Ca2Mg2SeS3 in Amm2 by DFT (LDA) (remark: doubtful) -> CBM effective mass 0.55 mₑ
Ti2Nb2SeS in Imma by HSE12s -> N(E) within ~0.4 eV of E_F 0.466 states/eV per atom